DFT results

| Crystal | System | Functional | Remark | Segregation energy relative to a substitutional site in bulk Mo (negative = favorable segregation) [eV] |
|---|---|---|---|---|
| P at the Σ9 (221)[1-10] symmetric tilt grain boundary in bcc Mo | substituting for Mo 0.8 Å from the boundary plane, one solute atom per 0.89 nm² | r2SCAN | this method missed its lab check | -1.33 |